At the r2SCAN level, CaZnSn (No. 194) shows a mass per unit volume of 4.948 g/cm3, an average nearest-neighbor distance of 2.868 Å, a lattice parameter a of 4.539 Å, a lattice parameter c of 8.432 Å and a Ca-site bond length averaged over the 12 nearest neighbours of 3.363 Å.
According to r2SCAN+D3(BJ), LuH$_2$Cl (No. 166) has a mass per unit volume of 6.638 g/cm3, an average nearest-neighbor distance of 2.242 Å, a lattice parameter a of 3.569 Å, a lattice parameter c of 28.90 Å and a Cl-site bond length averaged over the 7 nearest neighbours of 2.768 Å.
According to r2SCAN, tetragonal BeZnSnPbAs4 (I-4, #82) has a mass per unit volume of 5.978 g/cm3, an average nearest-neighbor distance of 2.398 Å, a lattice parameter a of 5.778 Å, a lattice parameter c of 11.65 Å, an average distance between Sn and its 4 nearest neighbours of 2.620 Å and an average distance between Pb and its 4 nearest neighbours of 2.722 Å.
According to r2SCAN, Sc4In3GaO12 (P-1) has a mass per unit volume of 5.697 g/cm3, an average nearest-neighbor distance of 2.028 Å, a lattice parameter a of 5.180 Å, a lattice constant b of 5.478 Å, a lattice parameter c of 8.076 Å and an In-site bond length averaged over the 6 nearest neighbours of 2.159 Å.
At the r2SCAN level, ZrTi$_2$Ru (No. 99) shows a mass per unit volume of 6.927 g/cm3, an average nearest-neighbor distance of 2.746 Å, a lattice parameter a of 3.148 Å, a lattice parameter c of 6.968 Å and a Ti-site bond length averaged over the 14 nearest neighbours of 3.022 Å.
At the r2SCAN level, B3As2Sb (P-4m2) shows a mass per unit volume of 5.572 g/cm3, an average nearest-neighbor distance of 2.129 Å, a lattice parameter a of 3.493 Å, a lattice parameter c of 14.85 Å and an As-site bond length averaged over the 4 nearest neighbours of 2.105 Å.
According to HSE06, Cd$_2$HgMgTe$_4$ (No. 25) has a mass per unit volume of 5.705 g/cm3, an average nearest-neighbor distance of 2.820 Å, a lattice parameter a of 4.631 Å, a lattice constant b of 9.237 Å, a lattice parameter c of 6.533 Å and a Te-site bond length averaged over the 4 nearest neighbours of 2.831 Å.
At the r2SCAN level, WFe$_2$ (No. 227) (remark: doubtful) shows a mass per unit volume of 12.77 g/cm3.